Simulation summary

compound  space group  case  method  remark  result
low quartz (SiO2)  -  C dopant on a Si site next to a Ga dopant on a Si site, charge 0, C1 symmetry, local vibrational mode: the highest of 2, mainly a stretch of O-C  PBEsol at r²SCAN's lattice  its lab check passed, but had no case like this  harmonic frequency ω 1611 cm^-1
Si0.5Ge0.5(100)-(2×1), with one H on each dimer atom  -  gain peak (mostly the antisymmetric C-H stretch of CH3 bonded to Si) in the infrared difference spectrum (after less before, reacting groups only, field normal to the surface, 20 cm-1 line width) of the step Si-H* + SiMe3(NMe2) → Si-SiMe3* + HNMe2, 1.2 nm² cell  r²SCAN+rVV10  one random arrangement of the alloy; the product may have lower forms  harmonic frequency ω 3086 cm^-1
CH3-functionalized Si(111) surface with one group bonded to each top-layer Si  -  band of the rock of CH3 bonded to Si (18 modes per cell), 1.2 nm² cell  rev-vdW-DF2  -  intensity-weighted average harmonic wavenumber 742 cm^-1
Mo(110) with no preadsorbed species  -  band of the in-plane vibration of H bonded to three Mo (the lower in wavenumber of 2 such; one mode per cell) at the reacting site before the step Br* + H* → HBr (earlier: HBr dissociates at a bond to H), 1.1 nm² cell  GGA-PBEsol  such values missed their lab check in r2SCAN+rVV10  harmonic frequency ω 816 cm^-1
hydroxylated monoclinic ZrO2(-111), with 4.5 bridging OH per nm²  -  band of the bend of OH bonded to two Zr (the 3rd highest in wavenumber of 4 such; one mode per cell) at the reacting site after the step O-H* + MoO2Cl2 → O-MoO2Cl* + HCl, 1.3 nm² cell  r²SCAN+rVV10  such values missed their lab check in r2SCAN+rVV10; the product may have lower forms  harmonic frequency ω 700 cm^-1; harmonic frequency of the deuterated isotopologue (D replacing H) 562 cm^-1
c-In2O3  -  Si dopant on an In site, charge +1, S6 symmetry, local vibrational mode: the 3rd highest of 3 found about its light atoms, mostly of atoms other than the defect's Si, 2-fold degenerate, in a phonon gap  RPBE at r²SCAN's lattice  its lab check passed, but had no case like this; further local modes may be missing; may lie within the host's longitudinal optical band  harmonic frequency ω 270 cm^-1
gaseous InI3  -  name: indium triiodide  ωB97X-D3(BJ)  -  ω_harm (mode 1 of 6, numbered by increasing wavenumber) 46 cm^-1; ω_harm (mode 2 of 6, numbered by increasing wavenumber) 49 cm^-1; ω_harm (mode 3 of 6, numbered by increasing wavenumber) 70 cm^-1; ω_harm (mode 4 of 6, numbered by increasing wavenumber) 167 cm^-1; ω_harm (mode 5 of 6, numbered by increasing wavenumber) 256 cm^-1; ω_harm (mode 6 of 6, numbered by increasing wavenumber) 257 cm^-1
hydroxylated α-Al2O3(0001), with 15.3 bridging OH per nm²  -  band of the O-H stretch of weakly hydrogen-bonded OH bonded to two Al (one mode per cell) at the reacting site before the step O-HfCl3* + H2O → O-HfCl2(OH)* + HCl (earlier: HfCl4 binds at O-H and loses Cl as HCl), 1.4 nm² cell  rev-vdW-DF2  such values missed their lab check in r2SCAN+rVV10  harmonic frequency ω 3587 cm^-1
gaseous PbOCl⁺  -  singlet, rearranged, cation of: chlorooxolead  ωB97X-D3(BJ)  -  ω_harm (mode 1 of 3, numbered by increasing wavenumber) 191 cm^-1; ω_harm (mode 2 of 3, numbered by increasing wavenumber) 536 cm^-1; ω_harm (mode 3 of 3, numbered by increasing wavenumber) 744 cm^-1
gaseous TiHF  -  name: fluorohydridotitanium  ωB97X-D3(BJ)  -  ω_harm (mode 1 of 3, numbered by increasing wavenumber) 361 cm^-1; ω_harm (mode 2 of 3, numbered by increasing wavenumber) 682 cm^-1; ω_harm (mode 3 of 3, numbered by increasing wavenumber) 1620 cm^-1
β-Ga2O3  #12  interstitial C atom, charge +4, Cs symmetry, local vibrational mode: the 2nd highest of 4 found about its light atoms  RPBE at r²SCAN's lattice  its lab check passed, but had no case like this; further local modes may be missing  harmonic frequency ω 1270 cm^-1
4H-SiC  -  interstitial O atom next to an interstitial O atom, 4H polytype, charge 0, Cs symmetry, local vibrational mode: the 2nd highest of 4  PBEsol at r²SCAN's lattice  -  harmonic frequency ω 1078 cm^-1
wurtzite GaN  P63mc  Ca on Ga's site next to P on N's site, charge +1, C1 symmetry, local vibrational mode: the highest of 3, in a phonon gap  r²SCAN  its lab check passed, but had no case like this  harmonic frequency ω 501 cm^-1; harmonic wavenumber after ¹⁴N → ¹⁵N isotope substitution at an N site 1.82 Å from the defect P atom 497 cm^-1
polar orthorhombic HfO2  #29  interstitial H atom, charge -1, C1 symmetry, local vibrational mode: the 3rd highest of 3  r²SCAN  -  harmonic frequency ω 1122 cm^-1; harmonic wavenumber for a supercell of 96 lattice sites with single-k-point sampling 1126 cm^-1; harmonic frequency with the defect's H replaced by D 849 cm^-1
Si2N2O  Cmc21  N on O's site next to interstitial H, charge 0, Cs symmetry, local vibrational mode: the highest of 2, mainly a stretch of N-H  PBEsol at r²SCAN's lattice  -  harmonic frequency ω 3419 cm^-1
β-Si3N4(0001) with surface densities of 6.0 nm⁻² for NH2 and 6.0 nm⁻² for NH  -  band of the antisymmetric C-H stretch of CH3 bonded to Si (4 modes per cell) at the reacting site after the step N-H* + SiMe3(NMe2) → N-SiMe2(NMe2)* + CH4, 1.5 nm² cell  r²SCAN+rVV10  such values missed their lab check in r2SCAN+rVV10; the product may have lower forms  intensity-weighted average harmonic wavenumber 3088 cm^-1; anharmonic frequency (Morse estimate) 2960 cm^-1; harmonic frequency of the deuterated isotopologue (D replacing H) 2284 cm^-1